Calculated properties

Task: estimate the ωB97M-V//r2SCAN+rVV10 result for the reaction O-H* + Y(MeCp)3 → O-Y(MeCp)2* + MeCpH (Y(MeCp)3 = tris(methylcyclopentadienyl)yttrium) at a full inhibitor layer of butanethiol (bound by BuSH + OH* → C4H9S* + H2O; 3.3 per nm²) on amorphous HfO2 with 6.7 OH per 100 Å² of surface (1.19 nm² cell) (remark: not checked against measurements; a spectator ligand has slipped on or left its metal; a surface atom is drawn up, over an unknown barrier; an unconfirmed saddle; one patch of a glass that a learned potential made).
Answer: transition-state energy referenced to the reactants at infinite separation 1.40 eV and ΔE_TS, inhibited minus uninhibited surface, each at its best site 2.15 eV

Task: estimate the r2SCAN+rVV10 result for pentakis(dimethylamido)tantalum adsorbed on a full inhibitor layer of butanethiol (bound by BuSH → C4H9S* + ½ H2; 6.1 per nm²) on bare W(110) (1.48 nm² cell) (remark: not checked against measurements).
Answer: adsorption energy of the intact molecule, negative when bound -0.54 eV

Task: estimate the rev-vdW-DF2//r2SCAN+rVV10 result for the reaction O-H* + Mo(PhEt)2 → O-Mo(PhEt)(PhEt·H)* (Mo(PhEt)2 = bis(ethylbenzene)molybdenum) on 4H-SiC(0001), with one OH on each top Si atom (0.98 nm² cell) (remark: r2SCAN+rVV10 missed its lab check on barriers; a lower path may exist; an electron probably moves on adsorption; crowded by its periodic images; on the hexagonally stacked one of this polytype's two terraces).
Answer: barrier height measured from the adsorbed state 2.41 eV

Task: estimate the optB88-vdW//r2SCAN+rVV10 result for the reaction Ru(EtCp)(C7H8)* + H2 → RuH(C7H8)* + EtCpH on wurtzite CoO(0001) with 5.7 bridging OH per nm² (a model of cobalt's native oxide), carrying the product of Ru(EtCp)2 → C14H17Ru* + H* (by C-H scission, and then H2O leaves to the gas, taking the surface's OH with it) (1.40 nm² cell) (remark: not checked against measurements; the precursor's own reaction is doubtful; this method nearly closes the oxide's gap).
Answer: reaction energy with the products still adsorbed, referenced to the separated reactants 0.98 eV and net reaction energy with reactants and products at infinite separation and the surface annealed 1.21 eV

Q: What does transition-state theory on r2SCAN+rVV10 give for the reaction EtOH → OEt* + H* (by O-H scission, on the surface's metal atoms; EtOH = ethanol) on pristine cubic TaN(100), distorted (1.54 nm² cell, gas at 10 Pa) (remark: this method missed its lab check on sticking probabilities; a structure isn't fully relaxed; the ideal slab's distortion is peculiar to this cell)?
A: The log10 of the net rate per site in s⁻¹ at 150 °C, ignoring competing reactions is 4.5, the log10 of the net rate per site in s⁻¹ at 250 °C, ignoring competing reactions is 4.5, the log10 of the net rate per site in s⁻¹ at 350 °C, ignoring competing reactions is 4.4 and the log10 of the net rate per site in s⁻¹ at 450 °C, ignoring competing reactions is 4.1.

Task: estimate the transition-state theory on rev-vdW-DF2//r2SCAN+rVV10 result for the reaction Ru(acac)3 → Ru(acac)2* + acac* (Ru(acac)3 = tris(acetylacetonato)ruthenium) at a full inhibitor layer of aniline (bound by aniline → C6H6N* + ½ H2; 1.9 per nm²), less one molecule per cell, on clean (0001) facet of Ru (1.57 nm² cell, gas at 10 Pa) (remark: not checked against measurements; its electronic state is in doubt; the product can fall back, so it assumes a further step that takes 1 s; with estimated vibrations).
Answer: log10 of the net rate per site in s⁻¹ at 150 °C, ignoring competing reactions -6.6, log10 of the net rate per site in s⁻¹ at 250 °C, ignoring competing reactions -5.0 and log10 of the net rate per site in s⁻¹ at 350 °C, ignoring competing reactions -3.9

Q: What does transition-state theory on r2SCAN+rVV10 give for MoCl5 adsorbed on a full inhibitor layer of 3-hexyne (bound by hexyne + H* → C6H11*; 2.7 per nm²) on native oxide of tungsten, modeled as amorphous WO3 with 4.1 OH per nm² (1.46 nm² cell, gas at 10 Pa) (remark: not checked against measurements; one patch of a glass that a learned potential made; with estimated vibrations)?
A: The log10 θ_eq of the intact molecule at 400 °C, neglecting reactions is -7.8.

Q: What does transition-state theory on rev-vdW-DF2//r2SCAN+rVV10 give for the reaction Hf(NMe2)4 → C8H23HfN4* + H* (by C-H scission; Hf(NMe2)4 = tetrakis(dimethylamido)hafnium) at a full inhibitor layer of butylphosphonic acid (bound by BuPO3H2 → PC4H10O3* + H*; 3.8 per nm²) on bare TiSi2(001) in the C54 phase (1.57 nm² cell, gas at 10 Pa) (remark: not checked against measurements; an unconfirmed saddle; assumes that the H is carried off; the slab has a lower form; with estimated vibrations)?
A: The log10 of the net rate per site in s⁻¹ at 150 °C, ignoring competing reactions is -18.6, the log10 of the net rate per site in s⁻¹ at 250 °C, ignoring competing reactions is -16.5 and the log10 of the net rate per site in s⁻¹ at 350 °C, ignoring competing reactions is -15.0.

Q: What does HSE06-D3(BJ)//r2SCAN+rVV10 give for the reaction Mo(CO)2(NO)* + H2 → Mo(CO)(NO)(H2)* + CO on β-Si3N4(0001) with 6.0 OH and 6.0 NH per nm², carrying the product of O-H* + Mo(MeCp)(CO)2(NO) → O-Mo(CO)2(NO)* + MeCpH (1.50 nm² cell) (remark: not checked against measurements; a higher saddle may lie on the way; the precursor's own reaction is doubtful; the saddle may be that of another motion; the slab has a lower form)?
A: The barrier height measured from the adsorbed state is 1.21 eV and the transition-state energy referenced to the reactants at infinite separation is 0.94 eV.

Q: What does rev-vdW-DF2//r2SCAN+rVV10 give for tris(dimethylamino)silane adsorbed on a full inhibitor layer of aniline (bound by aniline → C6H6N* + ½ H2; 5.4 per nm²), less one molecule per cell, on clean (111) facet of Cu (1.48 nm² cell) (remark: not checked against measurements)?
A: The adsorption energy of the intact molecule, negative when bound is -0.49 eV.

Task: estimate the r2SCAN+rVV10 result for the reaction Ru(EtCp)* + H2 → RuH* + EtCpH on amorphous Al2O3 at 7.2 OH·nm⁻² bearing the O-Ru(EtCp)* species left when Ru(EtCp)(dmpd) reacts with O-H* and loses its dmpd ligand as Hdmpd (1.11 nm² cell) (remark: not checked against measurements; one patch of a glass that a learned potential made; the reference surface relaxed to a lower form; the slab has a lower form).
Answer: reaction energy from the separated reactants to the separated products 3.65 eV and net reaction energy with reactants and products at infinite separation and the surface annealed 3.34 eV

Task: estimate the optB88-vdW//r2SCAN+rVV10 result for the reaction Ru(tmm)(CO)3 → Ru(tmm)(CO)2* + CO (Ru(tmm)(CO)3 = tricarbonyl(trimethylenemethane)ruthenium) at a full inhibitor layer of butanethiol (bound by BuSH + OH* → C4H9S* + H2O; 4.1 per nm²), less one molecule per cell, on OH-terminated a-MoO3 (4.1 OH/nm²) as a model for molybdenum native oxide (1.46 nm² cell) (remark: not checked against measurements; from a constrained structure, not a true saddle; one patch of a glass that a learned potential made).
Answer: transition-state energy referenced to the reactants at infinite separation 1.08 eV, barrier height measured from the adsorbed state 2.14 eV and ΔE_TS, inhibited minus uninhibited surface, each at its best site 0.60 eV

Q: What does transition-state theory on optB88-vdW//r2SCAN+rVV10 give for RuO4 adsorbed on a full inhibitor layer of hexanethiol (bound by HexSH → C6H13S* + ½ H2; 5.6 per nm²) on bare TiN(100) slab (1.78 nm² cell, gas at 10 Pa) (remark: not checked against measurements; with estimated vibrations)?
A: The log10 θ_eq of the intact molecule at 250 °C, neglecting reactions is -6.6.

Task: estimate the transition-state theory on optB88-vdW//r2SCAN+rVV10 result for the reaction Mo(NtBu)2(NMe2)2 → Mo(NtBu)2(NMe2)* + NMe2* (Mo(NtBu)2(NMe2)2 = bis(tert-butylimido)bis(dimethylamido)molybdenum) on clean (0001) facet of Co (1.47 nm² cell, gas at 10 Pa) (remark: r2SCAN+rVV10 missed its lab check on sticking probabilities; from a constrained structure, not a true saddle; with estimated vibrations).
Answer: log10 of the surface reaction rate constant relative to the adsorbed state, k in s⁻¹, T = 250 °C 11.0

Task: estimate the transition-state theory on r2SCAN+rVV10 result for the reaction RuCp2 → C10H9Ru* + H* (by C-H scission, with the H going to the surface's O; RuCp2 = bis(cyclopentadienyl)ruthenium) on Mo(110), with half a layer of O in threefold hollows (2×1) (1.12 nm² cell, gas at 10 Pa) (remark: this method missed its lab check on sticking probabilities; the product can fall back, so it assumes a further step that takes 1 s; with estimated vibrations).
Answer: log10 of the net rate per site in s⁻¹ at 150 °C, ignoring competing reactions -5.8, log10 of the net rate per site in s⁻¹ at 250 °C, ignoring competing reactions -7.3, log10 of the net rate per site in s⁻¹ at 350 °C, ignoring competing reactions -8.2 and log10 of the net rate per site in s⁻¹ at 450 °C, ignoring competing reactions -8.9

Task: estimate the transition-state theory on r2SCAN+rVV10 result for the reaction MoCl5 → MoCl4* + Cl* at a full inhibitor layer of aniline (bound by aniline → C6H6N* + H*; 3.6 per nm²) on unpassivated (111)-oriented CoSi2 with a terminal Si-Co-Si trilayer (1.10 nm² cell, gas at 10 Pa) (remark: not checked against measurements; an unconfirmed saddle; the adsorbed precursor is ionized, so this holds only at about one per cell; with estimated vibrations).
Answer: activation energy of the reaction from the adsorbed state, from the local Arrhenius slope at 400 °C 0.30 eV, log10 of the forward prefactor in s⁻¹ at 400 °C, with the adsorbed state as the initial state 11.2, log10 of the surface reaction rate constant relative to the adsorbed state, k in s⁻¹, T = 400 °C 8.9 and base-10 logarithm of the per-site forward rate in s⁻¹ at 400 °C, assuming no reverse reaction 3.6

Task: estimate the transition-state theory on rev-vdW-DF2//r2SCAN+rVV10 result for the reaction Si-H* + RuCp2 → Si-Ru(C5H5)* + CpH (RuCp2 = bis(cyclopentadienyl)ruthenium) on dimerized Si(100)-(2×1) slab bearing one NH2 per dimer along one side of the row and one H per dimer along the other (1.18 nm² cell, gas at 10 Pa) (remark: this method missed its lab check on sticking probabilities).
Answer: log10 of the surface reaction rate constant relative to the adsorbed state, k in s⁻¹, T = 250 °C -6.9

Q: What does transition-state theory on rev-vdW-DF2//r2SCAN+rVV10 give for the reaction [C4H9O3P]H* + MoCl5 → [C4H9O3P]MoCl4* + HCl at a full inhibitor layer of butylphosphonic acid (bound by BuPO3H2 → PC4H10O3* + ½ H2; 4.8 per nm²) on clean (111) facet of Pt (1.67 nm² cell, gas at 10 Pa) (remark: not checked against measurements; a chelated product may be lower; from a constrained structure, not a true saddle; the products lie above the transition state; with estimated vibrations)?
A: The log10 of the net rate per site in s⁻¹ at 250 °C, ignoring competing reactions is -3.3, the log10 of the net rate per site in s⁻¹ at 400 °C, ignoring competing reactions is -2.3 and the log10 of the net rate per site in s⁻¹ at 550 °C, ignoring competing reactions is -1.6.

Q: What does transition-state theory on rev-vdW-DF2//r2SCAN+rVV10 give for H2 adsorbed on methylated amorphous SiO2 (a model of SiOCH), with 2.8 Si-CH3 and 1.4 OH per nm², carrying the product of O-H* + Ru(EtCp)(NC4H4) → O-Ru(EtCp)* + pyrrole (1.45 nm² cell, gas at 10 Pa) (remark: not checked against measurements; one patch of a glass that a learned potential made; the reference surface relaxed to a lower form; the slab may have a lower form)?
A: The log10 θ_eq of the intact molecule at 250 °C, neglecting reactions is -6.5.

Task: estimate the r2SCAN+rVV10 result for the reaction [C5H7O2]* + TiCl4 → Cl* + [C5H7O2]TiCl3* at a full inhibitor layer of acetylacetone (enol) (bound by Hacac + OH* → C5H7O2* + H2O; 2.0 per nm²), less one molecule per cell, on amorphous TiO2 with 4.1 OH per 100 Å² of surface (1.46 nm² cell) (remark: not checked against measurements; one patch of a glass that a learned potential made).
Answer: reaction energy with the products still adsorbed, referenced to the separated reactants -0.36 eV

Task: estimate the r2SCAN+rVV10 result for the reaction HfCl4 → HfCl3* + Cl* at a full inhibitor layer of butanethiol (bound by BuSH → C4H9S* + ½ H2; 5.7 per nm²), less one molecule per cell, on clean (111) facet of Ir (1.59 nm² cell).
Answer: reacting Hf-Cl distance at the transition state 3.81 Å, reacting Hf-Ir distance at the transition state 2.88 Å and reacting Cl-Ir distance at the transition state 2.36 Å

Q: What does transition-state theory on optB88-vdW//r2SCAN+rVV10 give for the reaction C2H5O* + H2 → EtOH + H* at a full inhibitor layer of ethanol (bound by EtOH + OH* → C2H5O* + H2O; 4.7 per nm²) on amorphous Ta2O5 with 4.7 OH per 100 Å² of surface (1.27 nm² cell, gas at 10 Pa) (remark: r2SCAN+rVV10 missed its lab check on layers' densities and losses; a higher saddle may lie on the way; an unconfirmed saddle; one patch of a glass that a learned potential made; the loss may only thin the layer; the slab has a lower form; with estimated vibrations)?
A: The log10 of the net rate per site in s⁻¹ at 150 °C, ignoring competing reactions is -17.2, the log10 of the net rate per site in s⁻¹ at 250 °C, ignoring competing reactions is -12.5, the log10 of the net rate per site in s⁻¹ at 350 °C, ignoring competing reactions is -9.4 and the log10 of the net rate per site in s⁻¹ at 450 °C, ignoring competing reactions is -7.2.

Q: What does transition-state theory on optB88-vdW//r2SCAN+rVV10 (no better than guessing on published processes) give for the initial uptake of (cyclopentadienyl)trimethoxohafnium with no inhibitor on Ru(0001) with a disordered RuO2 skin carrying 3.8 OH/nm² (standing in for native Ru oxide) relative to amorphous SiO2 carrying 4.1 OH/nm² (precursor at 10 Pa) (remark: r2SCAN+rVV10 missed its lab check on sticking probabilities; first steps on ideal surfaces, not a film's selectivity; one patch of a glass that a learned potential made; the slab has a lower form; this approach missed its lab check on selectivity; uptake on oxidised Ru may be too high)?
A: The log10 of the uptake rate ratio, surface-oxidized Ru versus SiO2, 150 °C is 0.0, the log10 of the uptake rate ratio, surface-oxidized Ru versus SiO2, 250 °C is 0.0 and the log10 of the uptake rate ratio, surface-oxidized Ru versus SiO2, 350 °C is 0.1.